Simulation summary

r2SCAN predicts that tetragonal Cu3YZn (space group I4mm) has a volume of 16.1 Å³/atom.